DFT results

When Ga4In2O9 (space group No. 165) is calculated with r²SCAN+rVV10, the shear modulus G is 86 GPa and the Young's modulus of elasticity is 227 GPa.

We ran DFT-r2SCAN on the (110) surface of RuTaO4 (space group I41md) and found that its work function φ is 6.3 eV.

We ran r²SCAN, against HSE06's band edges on interstitial H in HgGa4Sb4Te (space group R3m) and found that its donor transition level below the conduction band minimum is 0.10 eV, its depth of the deepest CTL from the closest band edge is 0.10 eV, its defect acceptor level above the valence band edge is 0.36 eV and its E_f(H_i⁺, EF = E_VBM) is 1.43 eV.

When CoScSi2Zr (space group No. 12) is calculated with DFT-r2SCAN, the calculated density is 5.25 g cm⁻³, the E_compound − E_competing phases is -2 meV atom⁻¹, the cohesive energy (E_coh) is 5.62 eV/atom and the density of states at the Fermi energy is 0.43 per eV per atom.

We ran DFT-r2SCAN on Al7O28Si8V (space group No. 1) and found that its bulk modulus is 142 GPa.

When Cu16MgNi47 (space group No. 139) is calculated with DFT-r2SCAN, the enthalpy of formation is 0.1 eV/atom.

When As32Cd8Ge8In15Pd (space group No. 82) is calculated with r²SCAN+rVV10, the shear modulus G is 28 GPa and the Young's modulus of elasticity is 73 GPa.

We ran DFT-r2SCAN on ordered Sr0.2Ca0.8O (space group No. 12) and found that its calculated density is 3.77 g cm⁻³, its E_compound − E_competing phases is 21 meV atom⁻¹ and its cohesive energy (E_coh) is 5.58 eV/atom.

When CsCu3O2(0001) (space group No. 164) is calculated with the study of adsorption in HSE06 (starting from r²SCAN's structures), the HSE06 adsorption energy of CO is -0.08 eV.

When C2Cl9La5 (space group No. 2) is calculated with DFT-r2SCAN, the elongation of the Wulff shape is 1.15, the equilibrium crystal shape (ECS) flatness is 1.25, the area fraction of the dominant facet family in the Wulff shape is 27 %, the Wulff-averaged surface energy is 0.362 J/m^2 and the formation energy of a 5 nm nanoparticle is -2.220 eV/atom.

We ran DFT-r2SCAN on Ca6GeO8(210) (space group No. 225) and found that its γ_surf is 1.1 J/m^2.

When Ag2In3K(110) (space group No. 63) is calculated with DFT-r2SCAN, the γ_surf is 0.5 J/m^2.